We ran HSE06 on TaCoNi [No. 74] (remark: doubtful: the cell and its end members may not have kept one structure) and found that its enthalpy of mixing ΔH_mix from the Fd-3m end members TaCo2 and TaNi2 is 139.9 meV/atom.